Compound  Case  Theory  Remark  Result
amorphous In-Ga-Zn oxide (In:Ga:Zn = 2:1:2)  Zn atom (bonded to 5 O; 2.58 Å from the defect) at interstitial H (charge +1; as a hydroxyl; nearest metals Zn at 2.5 Å, Zn at 2.6 Å, In at 2.8 Å, Zn at 2.9 Å and Zn at 3.0 Å)  r2SCAN  such values missed their lab check; a learned potential made the glass  ⁶⁷Zn quadrupole coupling C_Q (eQV_zz/h) 12.4 MHz; EFG tensor asymmetry 0.84
low-density a-InGaZnO₄ (ρ = 5.24 g/cm³)  Zn atom (neighbours O at 1.99, 2.00 and 2.03 Å; H at 1.73 Å; nearest metal Zn at 2.73 Å; 1.73 Å from the defect) at an O vacancy holding one H (charge +1; as H on metal; the missing O was bonded to 1 In, 1 Ga and 1 Zn; nearest metals In at 2.1 Å, Zn at 2.4 Å, Ga at 3.3 Å, In at 3.5 Å and Zn at 3.7 Å)  LAK on r2SCAN geometries  such values missed their lab check; a learned potential made the glass; includes a lasting rearrangement of the glass  ⁶⁷Zn quadrupole coupling C_Q (eQV_zz/h) 14.3 MHz; EFG tensor asymmetry 0.86
amorphous In-Zn oxide (In:Zn = 1:3)  Zn atom (bonded to 4 O at 1.96 to 2.10 Å) (the higher in coupling of 2 such), defect-free, quenched sample 4  r2SCAN with semicore states  such values missed their lab check; a learned potential made the glass; the sign means little, as η is near 1  ⁶⁷Zn quadrupole coupling C_Q (eQV_zz/h) 18.4 MHz
non-crystalline In–Ga–Zn oxide with [In]:[Ga]:[Zn] = 4:2:3  Zn atom (bonded to 4 O at 1.93 to 2.09 Å), undefected host, quenched structure no. 4  LAK on r2SCAN geometries  such values missed their lab check; a learned potential made the glass  ⁶⁷Zn quadrupole coupling C_Q (eQV_zz/h) 22.5 MHz
non-crystalline In–Ga–Zn oxide with [In]:[Ga]:[Zn] = 1:3:2  Zn atom (bonded to 4 O; 3.76 Å from the defect) at an O vacancy holding two H (charge +2; as one H on metal and a hydroxyl; the missing O was bonded to 2 Ga and 1 Zn; nearest metals Ga at 1.7 Å, Zn at 1.9 Å, Ga at 2.5 Å, Ga at 3.1 Å and In at 3.5 Å)  LAK on r2SCAN geometries  such values missed their lab check; a learned potential made the glass  ⁶⁷Zn quadrupole coupling C_Q (eQV_zz/h) 24.1 MHz
non-crystalline In–Ga–Zn oxide with [In]:[Ga]:[Zn] = 5:1:3  Zn atom (bonded to 4 O; 3.83 Å from the defect) at an O vacancy holding one H (charge -1; as H on metal; the missing O was bonded to 1 Ga and 2 Zn; nearest metals In at 1.6 Å, In at 1.8 Å, Zn at 1.9 Å, Zn at 3.5 Å and In at 3.6 Å)  LAK on r2SCAN geometries  such values missed their lab check; a learned potential made the glass; it may ionize in a larger cell; metals trap two of the electrons, and in HSE06 such forms are almost never as stable as charge +1; the sign means little, as η is near 1  ⁶⁷Zn quadrupole coupling C_Q (eQV_zz/h) 17.9 MHz
non-crystalline In–Ga–Zn oxide with [In]:[Ga]:[Zn] = 5:1:6  Zn atom (bonded to 5 O; 3.89 Å from the defect) at an O vacancy holding two H (charge +2; as one H on metal and a hydroxyl; the missing O was bonded to 2 In and 1 Ga; nearest metals Ga at 1.7 Å, In at 2.1 Å, Zn at 3.2 Å, In at 3.3 Å and Zn at 3.4 Å)  HSE06 on r2SCAN geometries  such values missed their lab check; a learned potential made the glass  ⁶⁷Zn quadrupole coupling C_Q (eQV_zz/h) 15.5 MHz
indium zinc oxide (amorphous, 2 In per 1 Zn)  Zn atom (bonded to 4 O; 3.23 Å from the defect) at an O vacancy (charge +2; the missing O was bonded to 3 In and 1 Zn; nearest metals In at 2.1 Å, In at 2.2 Å, Zn at 2.3 Å, In at 2.7 Å and Zn at 3.2 Å)  HSE06 on r2SCAN geometries  such values missed their lab check; a learned potential made the glass; includes a lasting rearrangement of the glass  ⁶⁷Zn quadrupole coupling C_Q (eQV_zz/h) 37.7 MHz
non-crystalline In–Ga–Zn oxide with [In]:[Ga]:[Zn] = 1:4:1  Zn atom (bonded to 4 O; 2.99 Å from the defect) at an O vacancy (charge +2; the missing O was bonded to 1 In and 2 Ga; nearest metals Ga at 1.7 Å, Ga at 2.1 Å, In at 2.8 Å, Zn at 3.0 Å and Ga at 3.4 Å)  LAK on r2SCAN geometries  such values missed their lab check; a learned potential made the glass; the sign means little, as η is near 1  ⁶⁷Zn quadrupole coupling C_Q (eQV_zz/h) 24.6 MHz
non-crystalline In–Ga–Zn oxide with [In]:[Ga]:[Zn] = 3:1:2  Zn atom (neighbours O at 1.85, 1.89 and 1.96 Å; nearest metal Zn at 2.98 Å; 2.19 Å from the defect) at an O vacancy (charge +2; the missing O was bonded to 1 In and 2 Zn; nearest metals Zn at 2.2 Å, In at 2.6 Å, Zn at 2.9 Å, Zn at 3.2 Å and In at 3.2 Å)  r2SCAN  such values missed their lab check; a learned potential made the glass  ⁶⁷Zn quadrupole coupling C_Q (eQV_zz/h) 54.3 MHz; EFG tensor asymmetry 0.31
amorphous In-Ga-Zn oxide (In:Ga:Zn = 2:1:1)  Zn atom (bonded to 4 O; 3.52 Å from the defect) at interstitial H (charge -1; as a hydroxyl; nearest metals Zn at 2.1 Å, Zn at 2.3 Å, Ga at 2.3 Å, In at 2.7 Å and In at 3.0 Å)  LAK on r2SCAN geometries  such values missed their lab check; a learned potential made the glass; it may ionize in a larger cell; metals trap two of the electrons, and in HSE06 such forms are almost never as stable as charge +1; the sign means little, as η is near 1  ⁶⁷Zn quadrupole coupling C_Q (eQV_zz/h) -24.7 MHz
amorphous In-Ga-Zn oxide (In:Ga:Zn = 1:1:2)  Zn atom (bonded to 4 O at 1.92 to 2.15 Å), defect-free, quenched sample 5  r2SCAN with semicore states  such values missed their lab check; a learned potential made the glass  ⁶⁷Zn quadrupole coupling C_Q (eQV_zz/h) -23.0 MHz